First-principles data

Within DFT-HSE06, ordered Pt₃Si₀.₅Ge₁.₅ (space group C2/m) (+1.6% axial strain in the [100] direction) is found to have a density of states N(E) averaged over approximately EF ± 0.2 eV of 0.298 states/eV per atom, a strain energy Es of 1.704 meV atom⁻¹ and a longitudinal stress in uniaxial tension (+) or compression (−) of 2.186 GPa. V2AlC MAX phase (space group P63/mmc) (-1.5% biaxial strain in the (10-10) plane) was studied in vdW-DF-cx, where its density of states N(E) averaged over approximately EF ± 0.2 eV equals 0.547 states/eV per atom, its strain energy Es equals 6.956 meV atom⁻¹ and its avg. in-plane stress (+ = tension) equals -6.269 GPa. Within DFT-r2SCAN, PtRu3 (space group Pm-3m) (on the lattice of PtCu3) is found to have a density of states N(E) averaged over approximately EF ± 0.2 eV of 0.815 states/eV per atom, a ⟨vF⟩ of 7.343 10⁵ m/s, a directionally averaged bare plasma frequency of 10.05 eV and a product of resistivity and electron mean free path, averaged over directions of 3.786 10⁻¹⁶ Ω m². Within DFT-r2SCAN, C₄Hf₃Nb (space group Pmmm) is found to have a density of states N(E) averaged over approximately EF ± 0.2 eV of 0.202 states/eV per atom, a Voigt–Reuss–Hill shear modulus of 207.7 GPa, a Hill-averaged Young's modulus of 495.8 GPa, a Poisson's ratio from the Hill-averaged bulk and shear moduli of 0.194, a longitudinal wave velocity of the polycrystalline aggregate of 6.862 km/s and a transverse wave speed cT in a polycrystalline solid of 4.230 km/s. OsV₂ (space group P-3m1) (at the lattice parameters of Nb₂Os) was studied in DFT-PBEsol, where its density of states N(E) averaged over approximately EF ± 0.2 eV equals 0.732 states/eV per atom. Within MS0, Ga₂Ni₃W (space group P4/mmm) is found to have a density of states N(E) averaged over approximately EF ± 0.2 eV of 0.595 states/eV per atom. Al₂CuIr (space group Cmme) was studied in r2SCAN+D3(BJ), where its density of states N(E) averaged over approximately EF ± 0.2 eV equals 0.070 states/eV per atom. Ni₅PTi (space group P4/mmm) was studied in DFT-HSE06, where its density of states N(E) averaged over approximately EF ± 0.2 eV equals 0.310 states/eV per atom, its Voigt–Reuss–Hill shear modulus equals 71.36 GPa, its Hill-averaged Young's modulus equals 192.1 GPa, its elastic stiffness constant C11 equals 273.4 GPa, its elastic stiffness constant C12 equals 193.7 GPa and its elastic stiffness constant C13 equals 158.5 GPa. Hf2PdPt3 (space group P4mm) was studied in WC, where its density of states N(E) averaged over approximately EF ± 0.2 eV equals 0.571 states/eV per atom. Al₂PtV (space group P4/mmm) was studied in DFT (LDA), where its density of states N(E) averaged over approximately EF ± 0.2 eV equals 0.677 states/eV per atom and its ⟨vF⟩ equals 3.295 10⁵ m/s. Within MS1, ZrVSn (space group I4/mmm) is found to have a density of states N(E) averaged over approximately EF ± 0.2 eV of 0.588 states/eV per atom. PdSn₄ (space group Ccce) was studied in DFT-PBEsol, where its density of states N(E) averaged over approximately EF ± 0.2 eV equals 0.331 states/eV per atom. Within HSE03, CuPd₂Zn (space group Fm-3m) ((110) in-plane biaxial strain of +1.6%) is found to have a density of states N(E) averaged over approximately EF ± 0.2 eV of 0.132 states/eV per atom, a strain energy Es of 5.383 meV atom⁻¹ and an avg. in-plane stress (+ = tension) of 3.794 GPa. Within DFT-r2SCAN, Al₂GaGe₂IrSc₃ (space group Amm2) is found to have a density of states N(E) averaged over approximately EF ± 0.2 eV of 0.260 states/eV per atom. Zr4CN (space group Cmmm) (-1% biaxial strain in the (010) plane) was studied in DFT-PBEsol, where its density of states N(E) averaged over approximately EF ± 0.2 eV equals 0.623 states/eV per atom, its strain energy Es equals 3.890 meV atom⁻¹ and its avg. in-plane stress (+ = tension) equals -3.873 GPa. Within DFT-r2SCAN, CoLa₂NiRh₂ (space group C2/m) (-0.8% axial strain in the [010] direction) is found to have a density of states N(E) averaged over approximately EF ± 0.2 eV of 0.712 states/eV per atom, a strain energy Es of 0.402 meV atom⁻¹ and a longitudinal stress in uniaxial tension (+) or compression (−) of -0.875 GPa.